formula & system & theory & remark & result \\
\hline
InGaZnO$_{4}$ (amorphous) & O atom (neighbours Ga at 2.04 Å (which has 5 O), In at 2.12 Å (6 O), In at 2.13 Å (5 O), In at 2.49 Å (5 O); 2.61 Å from the defect) at an O vacancy (charge +1; the missing O was bonded to 3 In and 1 Zn; nearest metals In at 2.1 Å, In at 2.3 Å, In at 2.4 Å, Zn at 2.4 Å and Zn at 3.0 Å) & r2SCAN & not checked against measurements; a learned potential made the glass; it may ionize in a larger cell; this form is never the stable one in HSE06 & ¹⁷O isotropic hyperfine coupling constant -89.0 MHz; principal value of A(¹⁷O) with the smallest magnitude -82.0 MHz; intermediate-magnitude principal component of the oxygen-17 hyperfine interaction -83.0 MHz; principal ¹⁷O HFCC (largest in magnitude) -102 MHz \\
free-standing monolayer WSe2 (2H) under 2% biaxial compression & - & dielectric-dependent range-separated hybrid r2SCAN & such values missed their lab check & absolute VBM energy (vacuum level = 0) -5.70 eV \\